r2SCAN+rVV10 predicts that trigonal AlSiAsSe (P3m1) has a field gradient Vzz (Al) of -3.19 ×10²¹ V/m², a field gradient's asymmetry (Al) of 0.00, a quadrupole coupling size (Al) of 11.3 MHz, a highest NQR line (Al) of 3.39 MHz, a field gradient Vzz (Si) of -3.41 ×10²¹ V/m² and a field gradient's asymmetry (Si) of 0.00.